Computed values

* reaction Rh(MeCp)(chd)* → Rh(cyclo[C(CH2)CHCHCHCH])(chd)* + H* on Rh(211) precovered with 7.9 NH per nm², 1.78 nm² cell, chd: 1,3-cyclohexadiene: rev-vdW-DF2 C-H distance in the transition state (breaking bond) 1.56 Å, magnitude of the transition state's imaginary frequency (rigid slab) 961 cm-1, net Bader charge on the adsorbate in the transition state -0.10 e, zero-point correction to the forward barrier -0.13 eV
* CH₃CH* + O* -> CH₃C* + OH* on Ir (100): rev-vdW-DF2 C-H distance in the transition state (breaking bond) 1.31 Å, H-O distance in the transition state (forming bond) 1.29 Å, magnitude of the transition state's imaginary frequency (rigid slab) 1335 cm-1, net Bader charge on the adsorbate in the transition state -0.74 e, zero-point correction to the forward barrier -0.13 eV
* the reaction CH3CH(CH3)NCHCHNC(CH2)CH3* → CH3C(CH2)NCHCHNC(CH3)CH3* + H* on Al-terminated NiAl(100): rev-vdW-DF2 C-H distance in the transition state (breaking bond) 1.56 Å, magnitude of the transition state's imaginary frequency (rigid slab) 653 cm-1, net Bader charge on the adsorbate in the transition state -3.08 e, zero-point correction to the forward barrier -0.15 eV
* the reaction Ru(dmpd)2* → Ru(CH3C(CH)CHC(CH2)CH3)(dmpd)* + H* on Ru(10-15) precovered with 11.8 H per nm², 1.69 nm² cell, dmpd: 2,4-dimethylpentadienyl: rev-vdW-DF2 C-H distance in the transition state (breaking bond) 1.40 Å, magnitude of the transition state's imaginary frequency (rigid slab) 360 cm-1, net Bader charge on the adsorbate in the transition state -0.53 e, zero-point correction to the forward barrier -0.07 eV
* CH₃CC* → CH₂CC* + H* on θ-CuAl₂(101) (Al/Cu-terminated): rev-vdW-DF2 C-H distance in the transition state (breaking bond) 1.61 Å, magnitude of the transition state's imaginary frequency (rigid slab) 1125 cm-1, net Bader charge on the adsorbate in the transition state -2.68 e, zero-point correction to the forward barrier -0.15 eV
* the reaction HCO* → CO* + H* on Al-terminated D023-ZrAl3(110): rev-vdW-DF2 (remark: the barrier may be too low, as DFT didn't follow the whole path) C-H distance in the transition state (breaking bond) 1.81 Å, magnitude of the transition state's imaginary frequency (rigid slab) 687 cm-1, net Bader charge on the adsorbate in the transition state -2.19 e, zero-point correction to the forward barrier -0.19 eV
* the reaction CH3N(CH3)CHC(CH2)O* → CH3N(CH2)CHC(CH2)O* + H* on Ni/Si-terminated NiSi(010) (axes b < a < c): rev-vdW-DF2 C-H distance in the transition state (breaking bond) 2.00 Å, magnitude of the transition state's imaginary frequency (rigid slab) 149 cm-1, net Bader charge on the adsorbate in the transition state -1.52 e, zero-point correction to the forward barrier -0.17 eV